Computed values

When NiCl2 + 1,3-CHD thermal ALD of Ni on an Ni(111) substrate (doses: 10 Pa for 2 s then 100 Pa for 10 s, with 5 s purges, chd: 1,3-cyclohexadiene) is calculated with a mean-field microkinetic model on rev-vdW-DF2 (worse than guessing on published processes) (remark: this model missed its lab check; growth may be false or begin too cold, as the functionals may put it too far downhill; whether it grows is reversed if a metal atom can join or leave the film with one halogen; the precursor would condense; near this end, growth may be false, as a reactant would probably just condense), the lowest temperature of the ALD window (scanned from 50 to 400 °C) is 175 °C and the highest temperature of the ALD window (scanned from 50 to 400 °C) is 200 °C. We ran a mean-field microkinetic model on optB88-vdW//rev-vdW-DF2 (worse than guessing on published processes) on thermal ALD of ruthenium on Ru(10-15) from Ru(N,N'-dimethylacetamidinate)2(CO)2 with O3 then H2 as co-reactants (doses: 10 Pa for 2 s then 100 Pa for 10 s then 100 Pa for 10 s, with 5 s purges, Me-amd: N,N'-dimethylacetamidinate) (remark: this model missed its lab check; every site acts as a step edge in the model; the precursor already loosens a ligand as it lands; the model has no sink for the precursor's carbon, so any that stays limits growth; the window has gaps) and found that its lowest temperature of the ALD window (scanned from 50 to 400 °C) is 50 °C. We ran a mean-field microkinetic model on r²SCAN+rVV10//rev-vdW-DF2 (worse than guessing on published processes) on thermal ALD of Ir on Ir(211) using Ir(acac)3 and H2O (doses: 10 Pa for 2 s then 100 Pa for 10 s, with 5 s purges, acac: acetylacetonate) (remark: this model missed its lab check; every site acts as a step edge in the model; the model has no sink for the precursor's carbon, so any that stays limits growth) and found that its lowest temperature of the ALD window (scanned from 50 to 400 °C) is 250 °C. When thermal atomic layer deposition of rhodium on Rh(100) from (1,3-butadiene)(cyclopentadienyl)rhodium with O2 as the co-reactant (doses: 10 Pa for 2 s then 100 Pa for 10 s, with 5 s purges) is calculated with a mean-field microkinetic model on optB88-vdW//rev-vdW-DF2 (worse than guessing on published processes) (remark: this model missed its lab check; the precursor already loosens a ligand as it lands; the model has no sink for the precursor's carbon, so any that stays limits growth; saturation is unsure, as dense layers rebuild the surface), the lowest temperature of the ALD window (scanned from 50 to 400 °C) is 200 °C.